Calculated properties

Q: What does HSE06-D3(BJ)//r2SCAN+rVV10 give for the reaction O-H* + SiMe3(NEt2) → O-SiMe3* + HNEt2 (first ligand exchange) on amorphous SiO2 with 4.1 OH per nm² (1.45 nm² cell) (remark: r2SCAN+rVV10 missed its lab check on barriers; a higher saddle may lie on the way; one patch of a glass that a learned potential made; the reference surface relaxed to a lower form; the saddle covers only a later part of the step)?
A: The activation barrier from the start of the path is 0.64 eV, the transition-state energy relative to the separated reactants is -0.68 eV, the Ea,rev (from adsorbed products) is 0.99 eV and the energetic span δE, max(Ej − Ei) with state j after state i, desorption included is 0.64 eV.